Calculated properties

WC run on beta-CrPO4 (Cmcm), spins alternating (110) planes finished: net magnetic moment μ = 0.00 Bohr magnetons per atom
GGA-PBEsol run on trigonal TlCdCrF₆ (thallium cadmium chromium fluoride) (P312) finished: net magnetic moment μ = 0.33 Bohr magnetons per atom
HSE run on triclinic MnC₁₈N₅H₁₆O₄ (P-1), +1.5% uniaxial strain along [001] finished: net magnetic moment μ = 0.09 Bohr magnetons per atom
r²SCAN run on trigonal LaIrSbO₆ (P312), -4.5% biaxial strain in the (0001) plane finished: net magnetic moment μ = 0.11 Bohr magnetons per atom
r²SCAN run on tetragonal CrRh₄NiGa₂ intermetallic (P4/mmm) finished: net magnetic moment μ = 0.64 Bohr magnetons per atom
HISS run on Co4Pd3Ni3 (P3m1), +1% uniaxial strain along [11-20] finished: net magnetic moment μ = 1.22 Bohr magnetons per atom
GGA-PBEsol run on tetragonal MoCo₂Pt intermetallic (I4/mmm) finished: net magnetic moment μ = 0.24 Bohr magnetons per atom
B3PW91 run on monoclinic CoFCl (P2₁/m), spins parallel finished: net magnetic moment μ = 1.00 Bohr magnetons per atom
LDA run on tetragonal PbMoF₆ (lead molybdenum fluoride) (I4/m) finished: net magnetic moment μ = 0.25 Bohr magnetons per atom
r²SCAN run on MnFe3Si4 (R3) finished: net magnetic moment μ = 0.64 Bohr magnetons per atom
r²SCAN run on Gd2YMn4Sn4 (Immm) (remark: not the ground state) finished: net magnetic moment μ = 2.67 Bohr magnetons per atom
optPBE-vdW run on tetragonal Fe₂Ni₉As (iron nickel arsenide) (P4/mmm), at 5 GPa finished: net magnetic moment μ = 0.85 Bohr magnetons per atom